Crystal	Symmetry	Case	Functional	Remark	Result
Ga2GeTe	I-42d	-	PBEsol	doubtful: the gap is so narrow that the bands may be inverted	harmonic average of the effective mass of holes over crystal directions 0.045 mₑ
Ca6AuZn5	Cmmm	-	r²SCAN	-	unit-cell parameter a 5.179 Å; unit-cell edge length b 15.51 Å; lattice constant c 7.219 Å; volumetric mass density 4.378 g/cc; average nearest-neighbor distance 3.113 Å; minimum nearest-neighbour distance 3.086 Å
(001)-oriented BaPt4Si4 surface	I4/m	slab thickness = 9.2 Å	MS0	-	density of states within about 0.2 eV of the Fermi energy 0.369 states/eV per atom
(100)-oriented Ti4MoBi surface	C2/m	slab thickness = 14.3 Å	HSE06	doubtful: it includes the strain energy of another functional's geometry	surface energy per unit area 2.33 J/m^2